Simulation summary

Formula & Space group & System & Theory & Remark & Result \\
\hline
Ba3Sn2P4 & P21/c & Si on P's site, site 4e at 0.47 0.07 0.28 & HSE06 & - & (+/0) CTL above the VBM 0.05 eV; (+/0) CTL below the CBM 1.30 eV; (0/-) CTL above the VBM 0.57 eV; (0/-) CTL below the CBM 0.78 eV \\
GdPdZn(10-10) slab & P-62m & terminated by GdPdZn over Zn & r²SCAN & - & work function Φ 3.26 eV \\
Pb4ZrTi3O12 & I4mm & H at an interstitial site, at the chemical potential limit most favorable to the defect & r²SCAN with HSE06 band edges & - & E_form at the VBM (q = +1) -0.85 eV; E_form at the VBM (q = -1) 4.90 eV \\
GdAl0.375Ga0.625O3 & Pnma & disordered solid solution & HSE06 & - & computed bandgap energy 6.36 eV \\
Sr2MnTeO6(001) slab & I4/m & terminated by a half layer of Sr over O & r²SCAN+U & - & surface energy γ 1.32 J/m2 \\
corundum-type In2O3 & R-3c & Pr on In's site & r²SCAN with HSE06 band edges & 4f levels left out & (+/0) CTL above the VBM 0.52 eV; (+/0) CTL below the CBM 2.22 eV \\
Ba4AuGa & P4/mmm & (101) surface, ending in 2 Ba over AuGa & r²SCAN+rVV10 & - & surface energy γ 0.65 J/m2 \\
Al2BiSb & I-42d & Si dopant on an Al site & HSE06 & further charges may be stable & (+/-) CTL above the VBM 1.21 eV; (+/-) CTL below the CBM 0.05 eV \\
Ca4Ti4O11 & P1 & (010) surface, ending in O over Ca & r²SCAN & - & work function Φ 2.94 eV \\
Zn2SeS(112) slab & P-4m2 & terminated by Zn2SeS over Zn2SeS, from the bulk band edges & r²SCAN & - & ionisation energy 6.08 eV \\
Li8N2Te & I41md & Li vacancy, site 16c at 0.19 0.25 0.55 & r²SCAN with HSE06 band edges & further charges may be stable & PL FWHM (300 K, electron capture, initial charge 0) 0.44 eV \\
Ti2ON(110) slab & P4/mmm & terminated by Ti2ON over Ti2ON & r²SCAN & - & surface energy γ 1.18 J/m2 \\
Sr3CaIrO6 & R-3c & - & r²SCAN & - & shortest Ir–O distance 2.04 Å; shortest Ca–O distance 2.34 Å; shortest Sr–O distance 2.54 Å \\
rutile SnO2 & P42/mnm & N dopant on an O site paired with an Al dopant on a Sn site & PBE0 & N_O(+4) may not be converged; the host may rearrange around N_O(+4) & E_bind for (Al(Sn)–N(O))⁴⁺ formed from Al(Sn)⁰ + N(O)⁴⁺ (isolated defects minus complex) 4.49 eV \\
Sr5Sn2P6 & Pbam & (110) surface, ending in Sr over P, Sr and SnP2 & r²SCAN+rVV10 & - & direction-averaged surface stress (tensile positive) -0.7 N/m \\
hexagonal Ga2S3 & P61 & Ni on Ga's site, site 6a at 0.02 0.36 0.66 & r²SCAN with HSE06 band edges & - & PL FWHM (300 K, electron capture, initial charge 0) 0.38 eV \\